Calculated properties

Formula  System  Theory  Remark  Thermochemical threshold energy at 0 K [eV]
the gas-phase dissociative ionization e⁻ + GaMe2(SH) → GaMe(SH)⁺ + CH3 + 2 e⁻  -  r2SCAN-D4//ωB97X-D3(BJ)  not checked against measurements  9.65
gas-phase dissociative electron attachment e⁻ + ZnEt(iPr) → Zn(iPr) + C2H5⁻  -  PBE0-D3(BJ)//ωB97X-D3(BJ)  not checked against measurements  2.97
gas-phase dissociative ionization e⁻ + RhCp(C2H4) → Rh(C2H4) + Cp⁺ + 2 e⁻  -  B2GP-PLYP-D3(BJ)//ωB97X-D3(BJ)  not checked against measurements  11.68
the gas-phase ion-pair formation e⁻ + SiF2BrI → SiF2Br⁺ + I⁻ + e⁻  -  PBE0-D3(BJ)//ωB97X-D3(BJ)  not checked against measurements  8.73
the gas-phase dissociative ionization e⁻ + Zn(OH)(dmap) → Zn(OH) + dmap⁺ (rearranged) + 2 e⁻  dmap: 1-dimethylamino-2-propoxo  r2SCAN-D4//ωB97X-D3(BJ)  not checked against measurements  9.03
gas-phase electron-impact dissociative ionization e + TaCl$_{3}$I → TaCl$_{2}$I⁺ + Cl + 2e  -  PBE0-D3(BJ)//ωB97X-D3(BJ)  not checked against measurements  11.77
dissociative electron attachment to gas-phase ReF yielding F⁻ and Re  -  PBE0-D3(BJ)//ωB97X-D3(BJ)  not checked against measurements; includes a large, rough spin-orbit shift; a ground state's spin is unsure  1.25
CI$_{2}$⁻ formation by electron attachment to gas-phase CBrI$_{2}$ with loss of a neutral bromine atom  -  PBE0-D3(BJ)//ωB97X-D3(BJ)  not checked against measurements  0.35
gas-phase electron-impact dissociative ionization e + CCl$_{2}$BrI → CCl$_{2}$I⁺ + Br + 2e  -  r2SCAN-D4//ωB97X-D3(BJ)  -  9.84
gas-phase DEA channel CF$_{3}$NF$_{2}$ + e⁻ → CF$_{3}$⁻ + NF$_{2}$  parent molecule: pentafluoromethylamine  PBE0-D3(BJ)//ωB97X-D3(BJ)  not checked against measurements  0.96
dissociative electron capture by gaseous IrO$_{2}$F$_{2}$ to give IrOF$_{2}$ + O⁻  -  CCSD(T)//ωB97X-D3(BJ)  not checked against measurements; some of this molecule's thresholds have a large triples correction  1.79
electron-induced dipolar dissociation of gaseous RhH(OAc)$_{2}$ into H⁻ and Rh(OAc)$_{2}$⁺  -  PBE0-D3(BJ)//ωB97X-D3(BJ)  not checked against measurements; a ground state's spin is unsure  10.41
gas-phase dissociative electron attachment e⁻ + BH2Me → BHMe + H⁻  -  B2GP-PLYP-D3(BJ)//ωB97X-D3(BJ)  not checked against measurements  3.85
gas-phase dissociative electron attachment e⁻ + InH(NEt2) → InH + NEt2⁻  -  r2SCAN-D4//ωB97X-D3(BJ)  not checked against measurements  0.48
gas-phase dissociative ionization e⁻ + InMe(NMe3) → InMe + NMe3⁺ + 2 e⁻  -  B2GP-PLYP-D3(BJ)//ωB97X-D3(BJ)  not checked against measurements  8.22
gas-phase ion-pair formation e⁻ + iPr-fmd → (CH3)2CHNCH⁻ + NiPr⁺ (rearranged) + e⁻  parent molecule: the neutral radical of the N,N'-diisopropylformamidinato ligand  PBE0-D3(BJ)//ωB97X-D3(BJ)  not checked against measurements  9.53